Simulation summary

Compound; Symmetry; System; Method; net magnetic moment of the simulation cell (spin only) [Bohr magnetons]; Largest atomic spin magnetic moment [Bohr magnetons]
perovskite TiYO3; Pnma; Ge replacing O (GeO) (4-fold site), on 1 of 24 sublattice sites; HLE16; 6.002; 0.951
ScY3O6; R-3; Ni replacing Sc (NiSc) (site 1 of 2), on 1 of 4 sublattice sites; DFT (PBEsol); 1; 0.752
BPSe4; I-4; neutral missing P atom (VP), 30-atom simulation cell; HLE17; 0.996; 0.130
Zn3Si3WO12; R3; B replacing Si (BSi), on 1 of 6 sublattice sites; r2SCAN meta-GGA; 1; 0.536